Simulation summary

PbZrO$_3$ perovskite, R3c, cell relaxed at zero pressure, pseudocubic frame with a ≤ b ≤ c by PBEsol on r2SCAN+rVV10 geometries (remark: not checked against measurements) -> mean Born effective charge of O along a -3.09 e, mean Born effective charge of O along b -3.09 e, mean Born effective charge of O along c -3.09 e
oxygen-vacancy–nitrogen complex near the interface of an amorphous Al$_2$O$_3$ film on amorphous InGaZnO$_4$, distance from interface 1 into the amorphous Al$_2$O$_3$: 1.2 Å by HSE06 (remark: one site in one model; this method missed its lab check) -> isotropic N-14 hyperfine coupling of the atom with the most spin (charge state +3) 19.8 MHz
AlH2Cp adsorbed on Al-terminated Al3Ta(110) by rev-vdW-DF2 -> shortest bond from adsorbate Al to surface Al 2.61 Å, shortest bond from adsorbate Al to surface Ta 2.67 Å, shortest bond from adsorbate H to surface Al 1.78 Å, longest C-C bond length within the adsorbate 1.45 Å, Al-C bond length within the adsorbate 2.10 Å, Al-H bond length within the adsorbate 1.77 Å
amorphous InGaZnO4 of low density (4.75 g/cm³), O atom (bonded to 2 In and 1 Zn; 3.39 Å from the defect) at an O vacancy (charge 0; the missing O was bonded to 2 In and 1 Ga; nearest metals In at 1.7 Å, Ga at 1.7 Å, In at 1.8 Å, Zn at 3.4 Å and In at 3.8 Å) by r2SCAN (remark: not checked against measurements; a learned potential made the glass; with the core hole its sign may differ) -> initial-state O 1s binding-energy shift (relative to its element's mean in the defect-free film) -0.07 eV, initial-state O 1s binding-energy shift (relative to the same atom without the defect) -0.13 eV
Σ9 (111)/(-1-15)[1-10] asymmetric tilt grain boundary in rock-salt TiC by PBEsol (remark: not checked against measurements) -> grain boundary energy 2.156 J/m²
gas-phase ion-pair formation e⁻ + TiH(NHMe)3 → Ti(NHMe)3⁺ + H⁻ + e⁻ by PBE0-D3(BJ)//ωB97X-D3(BJ) (remark: not checked against measurements) -> thermochemical threshold energy at 0 K 7.83 eV
gas-phase DEA reaction GeOI + e⁻ → GeO⁻ + I by ωB97M-V//ωB97X-D3(BJ) (remark: not checked against measurements) -> thermochemical threshold energy at 0 K -0.01 eV
wurtzite-type Al$_{0.67}$Sc$_{0.33}$N doped with hafnium on 2.08% of the cation sites and carbon on 2.08% of the anion sites, fully relaxed, single Al$_{31}$Sc$_{16}$HfCN$_{47}$ SQS, single domain by PBEsol (remark: the same calculation in r2SCAN+rVV10 missed its lab check) -> piezoelectric constant d33 36.7 pm/V, piezoelectric constant d31 -12.7 pm/V, piezoelectric constant d15 -2.1 pm/V, piezoelectric constant d33,f of a clamped film (along c) 17.22 pm/V